EAM (force field) run on Ag7Cu (Fmmm) finished: volume = 16.6 Å^3/atom
PET-OMat-S (machine-learned potential) run on Ba2 Pb1 S3 (P-3m1), ordered, space group P3m1, 33% unlike pairs finished: relative energy vs. the P-3m1 ordering with 33% heteroatomic pairs = 0.000 meV atom⁻¹
GGA-PBEsol run on Sr3SnGe5P6 (Cm) finished: volume = 22.2 Å^3/atom
r²SCAN run on vanadium monoarsenide (I41md) (remark: doubtful: two programs disagree under PBEsol) finished: extinction coefficient k at 589 nm = 2.593
HSE06+D3(BJ) run on C31H19N3 (Cc) finished: calculated band gap E_g = 3.11 eV
SevenNet-0 (machine-learned potential) run on K1 Na1 O6 Ta2 (Amm2) finished: formation energy per atom = -2.69 eV per atom
rVV10 run on MnS2 (R-3m), on the lattice of TiS2 finished: magnetization M = 1.00 μ_B/atom
HSE12 run on O8 Pd2 Pt1 Zn2 (C2/m) finished: calculated band gap E_g = 2.95 eV